DFT results

Compound & Space group & Method & ε″ (interband, 3 eV) & ε″ (interband, 5 eV) \\
\hline
SrCuGa3 & Cmcm & DFT-r2SCAN & 12 & 5.5 \\